{"formula": "O18Os7Ra2", "sg": "P-1", "xc": "DFT (r2SCAN)", "magnetic moment [μB/atom]": 0.0}
{"formula": "Ge3O25P6Si2", "sg": "P-31c", "xc": "DFT (r2SCAN)", "electron density-of-states effective mass [m₀]": 0.66, "electron effective density of states (Nc) at room temperature [cm^-3]": 1.4e+19, "energy separation between the two lowest conduction bands [eV]": 0.35, "mh* [m₀]": 6.3, "mh* (DOS) [m₀]": 9.6, "VB effective density of states at room temperature [cm^-3]": 7.4e+20}
{"formula": "AsPd2SnSr", "sg": "P4/nmm", "case": "Sn-119 Mossbauer data", "xc": "DFT (r2SCAN)", "tin isomer shift referenced to SnO2 or CaSnO3 [mm/s]": 1.86, "Mössbauer quadrupole splitting of tin [mm/s]": -0.12, "zz component of the Sn electric-field-gradient tensor in its principal axis system [×10²¹ V/m²]": 1.48, "asymmetry parameter η of the Sn EFG tensor": 0.00}
{"formula": "CoMgSc", "sg": "Cmcm", "xc": "DFT (r2SCAN)", "average cobalt spin moment with its induced spin polarisation included [μ_B]": 0.78}
{"formula": "Bi2CoO8Ru", "sg": "Cmmm", "xc": "r2SCAN+U", "convex hull distance ΔE_hull [meV per atom]": 76, "ρ [g cm⁻³]": 7.94, "ΔHf (incl. SOC) [eV/atom]": -1.050}
{"formula": "AgBaCaPd", "sg": "R3m", "xc": "DFT (r2SCAN)", "zz component of the Ag electric-field-gradient tensor in its principal axis system [×10²¹ V/m²]": 2.79, "asymmetry parameter η of the Ag EFG tensor": 0.00}
{"formula": "La2Pt4AgAs3", "sg": "P-4m2", "xc": "DFT (r2SCAN)", "ρλ along the worst axis [×10⁻¹⁶ Ω m²]": 39.3}
{"formula": "LaPd2Bi", "sg": "Pmmn", "xc": "DFT (r2SCAN)", "hyperbolic bandwidth [eV]": 0.00, "average interband ε₂ between 800 and 2500 nm": 29}